r2SCAN predicts that an O atom (bonded to 1 In, 1 Ga and 1 Zn; 3.00 Å from the defect) at an O vacancy holding two H (charge +2; as one H on metal and a hydroxyl; the missing O was bonded to 2 In and 1 Zn; nearest metals In at 2.0 Å, Zn at 2.5 Å, Zn at 2.8 Å, Zn at 3.7 Å and Ga at 4.0 Å) in low-density a-InGaZnO₄ model with ρ = 4.75 g·cm⁻³ (remark: such values missed their lab check; a learned potential made the glass; includes a lasting rearrangement of the glass) has a ¹⁷O C_Q of 5.41 MHz and an asymmetry parameter of the nuclear quadrupole interaction of 0.21.